Calculated properties

| Formula | System | Functional | Remark | Result |
|---|---|---|---|---|
| bare 4H-SiC(11-20) | C atom (bonded to H and 2 C, and to Si of the surface; one of 2 alike) of intact adsorbed aniline, coverage 0.93 per nm² | HSE06 ΔSCF on r2SCAN+rVV10 geometries | not checked against measurements | C 1s XPS chemical shift vs. C bonded to H and 2 C in gaseous aniline, mean of 2 such atoms -0.36 eV |
| bare Si(111), with adatoms and rest atoms (2×2) | C atom (bonded to O and 2 C, and to Si of the surface) of intact adsorbed acetylacetone (enol), coverage 0.65 per nm² | PBEsol ΔSCF on r2SCAN+rVV10 geometries | not checked against measurements; the real surface's full reconstruction is left out; at best metastable, as a reacted form is lower | ΔEb(C 1s) relative to the C site in an isolated Hacac molecule bonded to O and 2 C (non-H neighbors at 1.25, 1.43 and 1.50 Å) -2.14 eV |
| bare Pt(111) | C atom (in C2H5Al; bonded to 3 H and C) of reacted AlEt3 (split into C2H5Al (on Pt) and 2 × C2H5 (on Pt)), coverage 0.94 per nm² | PBEsol ΔSCF on r2SCAN+rVV10 geometries | not checked against measurements; other products may be lower; a charge-transfer final state, so the main line may lie higher | core-level C 1s binding-energy shift (relative to C bonded to 3 H and C in gaseous AlEt3, after adding the adsorbate-free surface's work function) -0.19 eV |
| bare amorphous Al2O3 | C atom (in CH3O; bonded to 3 H and O) of reacted MeOH (split into CH3O (on Al) and H (on O)), coverage 0.90 per nm² | HSE06 ΔSCF on r2SCAN+rVV10 geometries | not checked against measurements; one small patch, and a learned potential made the glass; other products may be lower | C 1s ΔBE vs. C bonded to 3 H and O in MeOH gas -0.75 eV |
| α-cristobalite SiO2(101) with 4.9 single silanols per nm² | C atom (in a molecule with no bond to the surface; bonded to 3 H and C; one of 4 alike) of intact adsorbed SiH3(NiPr2), coverage 0.61 per nm² | HSE06 ΔSCF on r2SCAN+rVV10 geometries | not checked against measurements | chemical shift ΔEb of the carbon 1s binding energy relative to carbon bonded to 3 hydrogen atoms and to carbon in SiH3(NiPr2) vapour -0.02 eV |
| pristine monoclinic ZrO2(-111) | C atom (in C5HF6O2; bonded to 3 F and C; one of 2 alike) of reacted hexafluoroacetylacetone (enol) (split into C5HF6O2 (on Zr) and H (on O)), surface coverage 0.75 nm⁻² | r2SCAN ΔSCF on r2SCAN+rVV10 geometries | not checked against measurements; other products may be lower | carbon 1s core-level shift relative to C bonded to 3 F and C in hexafluoroacetylacetone vapour, averaged over 2 such atoms -1.20 eV; initial-state part of the C 1s shift (relative to C bonded to 3 F and C in gaseous Hhfac, a mean over 2 such atoms) -0.02 eV; final-state (screening) part of the C 1s shift (relative to C bonded to 3 F and C in gaseous Hhfac, a mean over 2 such atoms) -1.18 eV |
| bare, unpassivated (111) Cu2O | C atom (bonded to 3 H and O) of intact adsorbed MeOH, surface coverage 0.81 nm⁻² | PBEsol ΔSCF on r2SCAN+rVV10 geometries | not checked against measurements; another termination may be more stable; the surface is metastable, as it has a lower form; includes a rearrangement of the slab; less sure, as electrons probably drifted into a level that the hole pulls down | C 1s ΔBE vs. C bonded to 3 H and O in MeOH gas -0.56 eV |
| pristine monoclinic HfO2(001) | C atom (bonded to 3 H and Al; C-Al 1.98 Å) of intact adsorbed AlMe3, surface coverage 0.95 nm⁻² | HSE06 ΔSCF on r2SCAN+rVV10 geometries | not checked against measurements; the surface is metastable, as it has a lower form; at best metastable, as a reacted form is lower | C 1s core-electron binding energy shift (ΔCEBE) relative to C attached to 3 H and Al in an isolated Al(CH3)3 molecule -0.89 eV |
| bare Mo(110) slab | C atom (in C10H9Ni; bonded to H and 2 C, and to 3 Mo of the surface) of reacted NiCp2 (split into C10H9Ni (on Mo) and H (on Mo)), surface coverage 0.89 nm⁻² | r2SCAN ΔSCF on r2SCAN+rVV10 geometries | not checked against measurements; other products may be lower | EB(C 1s) + Φ(adsorbate-free surface) − EB(C 1s of C bonded to 4 H in gas-phase CH4) -1.74 eV; carbon 1s chemical shift (initial-state part, relative to carbon bonded to 4 H in CH4 vapour, after adding the work function of the surface without adsorbates) 2.58 eV; final-state (FS) term of the C 1s CLS (ref. C bound to 4 H in CH4 gas, adsorbate-free surface WF added) -4.32 eV |
| β-Si3N4(0001) with 6.0 NH2 and 6.0 NH per nm² | C atom (in a molecule with no bond to the surface; bonded to 4 C; one of 2 alike) of intact adsorbed 2,2,6,6-tetramethyl-3,5-heptanedione (enol), coverage 0.67 per nm² | PBEsol ΔSCF on r2SCAN+rVV10 geometries | not checked against measurements | core-level C 1s binding-energy shift (relative to C bonded to 4 C in gaseous Hthd, a mean over 2 such atoms) -0.94 eV |
| gaseous 2,2,2-trifluoroethanol (CF3CH2OH) | C atom (bonded to 3 F and C), isolated molecule | all-electron r2SCAN ΔSCF on r2SCAN+rVV10 geometries | - | C 1s BE shift from C with 4 bonded H neighbors in CH4 vapor 7.55 eV |
| bare Cu(111) slab | C atom (bonded to 2 F, and to 2 Cu of the surface) of intact adsorbed CF2, surface coverage 1.14 nm⁻² | PBEsol ΔSCF on r2SCAN+rVV10 geometries | not checked against measurements | EB(C 1s) + Φ(adsorbate-free surface) − EB(C 1s of C bonded to 2 F in gas-phase CF2) -6.59 eV |
| hydroxylated (0001) surface of hexagonal La2O3 with 10.0 OH groups per nm² | C atom (in CH4AlO; bonded to 3 H and Al) of the adsorbed product of the step O-AlMe2* + H2O → O-AlMe(OH)* + CH4 (earlier: AlMe3 monomer binds at O-H and loses Me as CH4), surface coverage 0.83 nm⁻² | HSE06 ΔSCF on r2SCAN+rVV10 geometries | not checked against measurements; one of several forms of this termination; the surface is metastable, as it has a lower form; the product may have lower forms; a little less sure, as it converged slowly | C 1s core-electron binding energy shift (ΔCEBE) relative to C attached to 3 H and Al in an isolated Al(CH3)3 molecule -1.64 eV |
| bare, unpassivated (10-10) AlN | C atom (in C4F3; bonded to F and C, and to Al of the surface) of reacted hexafluorobutadiene (split into 3 × F (on Al) and C4F3 (on Al and N)), surface coverage 1.08 nm⁻² | PBEsol ΔSCF on r2SCAN+rVV10 geometries | not checked against measurements; other products may be lower | chemical shift ΔEb of the carbon 1s binding energy relative to carbon bonded to 2 fluorine atoms and to carbon in C4F6 vapour -5.56 eV |
| pristine am-InGaZnO4 surface | C atom (bonded to 3 H and N; one of 8 alike) of intact adsorbed Zr(NMe2)4, surface coverage 0.86 nm⁻² | r2SCAN ΔSCF on r2SCAN+rVV10 geometries | not checked against measurements; one small patch, and a learned potential made the glass; partly dissociated, with a bond stretched by over 18% | C 1s core-level binding-energy shift relative to C bonded to 3 H and N in gaseous Zr(NMe2)4, averaged over 8 such atoms 0.38 eV; initial-state part of the C 1s shift (relative to C bonded to 3 H and N in gaseous Zr(NMe2)4, a mean over 8 such atoms) 1.49 eV; C 1s CLS, final-state part, vs. C bonded to 3 H and N in Zr(NMe2)4(g), 8-atom average of such atoms -1.11 eV |
| bare W(110) slab | C atom (bonded to 3 H and C; one of 4 alike) of intact adsorbed SiH3(NiPr2), surface coverage 0.88 nm⁻² | r2SCAN ΔSCF on r2SCAN+rVV10 geometries | not checked against measurements; partly dissociated, with a bond stretched by over 18%; at best metastable, as a reacted form is lower; the hole is probably overscreened in this small cell | C 1s CLS (reference: C bonded to 3 H and C in SiH3(NiPr2) gas, adsorbate-free surface WF added) -0.41 eV; screening contribution to the C 1s binding energy shift with respect to C bound to 3 H and C in gaseous SiH3(NiPr2) (adsorbate-free surface work function added) -1.19 eV |
| clean C54 TiSi2(001) surface | C atom (bonded to 3 H and Si; one of 3 alike) of intact adsorbed SiMe3(NMe2), surface coverage 0.64 nm⁻² | RPBE ΔSCF on r2SCAN+rVV10 geometries | not checked against measurements; the thin slab distorts; the surface is metastable, as it has a lower form; a bond of the surface opens; the hole is probably overscreened in this small cell; a charge-transfer final state, so the main line may lie higher | core-level C 1s binding-energy shift (relative to C bonded to 3 H and Si in gaseous SiMe3(NMe2), after adding the adsorbate-free surface's work function) -0.55 eV |
| fluorinated bixbyite Y2O3(111), with 3.1 bridging F per nm² | C atom (in C2H3O2; bonded to 2 O and C) of reacted acetic acid (split into C2H3O2 (on Y) and H (on O)), coverage 0.52 per nm² | HSE06 ΔSCF on r2SCAN+rVV10 geometries | not checked against measurements; other products may be lower; less sure, as electrons probably drifted into a level that the hole pulls down | chemical shift ΔEb of the carbon 1s binding energy relative to carbon bonded to 2 oxygen atoms and to carbon in AcOH vapour -1.64 eV |
| Ir(111)-(2×2)-O (θ = 1/4, fcc sites) | C atom (bonded to 3 H and C; one of 2 alike) of intact adsorbed SiH3(NEt2), surface coverage 0.98 nm⁻² | PBEsol ΔSCF on r2SCAN+rVV10 geometries | not checked against measurements; at best metastable, as a reacted form is lower | core-level C 1s binding-energy shift (relative to C bonded to 3 H and C in gaseous SiH3(NEt2), after adding the adsorbate-free surface's work function) -0.65 eV |
| gaseous 1,3-cyclohexadiene (chd) | C atom (bonded to H and 2 C; C-C 1.34 to 1.50 Å; one of 2 alike), molecule in vacuo | all-electron r2SCAN ΔSCF on r2SCAN+rVV10 geometries | - | C 1s BE shift from C with 4 bonded H neighbors in CH4 vapor -0.92 eV |
| SiO2/4H-SiC stack with (0001) and (000-1) interfaces | C atom (bonded to 4 Si at 1.87 to 1.88 Å; 3.2 Å from the defect's centre; 3.8 Å into the 4H-SiC from the interface at the Si face (0001) of 4H-SiC) at a C vacancy (charge 0; 6.4 Å into the 4H-SiC from the interface at the Si face (0001) of 4H-SiC) in a stack | HSE06 ΔSCF | atoms' shifts narrowly missed their lab check; one small model of the interface | C 1s binding energy shift with respect to the same atom without the defect -0.13 eV |
| bare Ni(111) slab | C atom (in C2H5; bonded to 3 H and C) of the adsorbed product of the step ZnEt2 → ZnEt* + Et*, surface coverage 1.20 nm⁻² | PBEsol ΔSCF on r2SCAN+rVV10 geometries | not checked against measurements; the product may have lower forms | C 1s CLS (reference: C bonded to 3 H and C in gas-phase Et2Zn, work function φ of the adsorbate-free surface added) -0.85 eV |
| (2×2)-O/Ru(0001) (0.25 ML, hcp hollow) | C atom (bonded to 3 H and O) of intact adsorbed Hf(MeCp)2Me(OMe), surface coverage 0.57 nm⁻² | r2SCAN ΔSCF on r2SCAN+rVV10 geometries | not checked against measurements; at best metastable, as a reacted form is lower | core-level C 1s binding-energy shift (relative to C bonded to 3 H and O in gaseous Hf(MeCp)2Me(OMe), after adding the adsorbate-free surface's work function) -0.97 eV; initial-state part of the C 1s shift (relative to C bonded to 3 H and O in gaseous Hf(MeCp)2Me(OMe), after adding the adsorbate-free surface's work function) 1.10 eV; final-state (screening) part of the C 1s shift (relative to C bonded to 3 H and O in gaseous Hf(MeCp)2Me(OMe), after adding the adsorbate-free surface's work function) -2.07 eV |
| bare MgO(100) | C atom (in C5HF6O2; bonded to H and 2 C) of reacted hexafluoroacetylacetone (enol) (split into C5HF6O2 (on Mg) and H (on O)), coverage 0.71 per nm² | PBEsol ΔSCF on r2SCAN+rVV10 geometries | not checked against measurements; other products may be lower; less sure, as electrons probably drifted into a level that the hole pulls down | C 1s core-level shift (CLS) referenced to C bonded to H and 2 C atoms in gas-phase hexafluoroacetylacetone (Hhfac) -2.31 eV |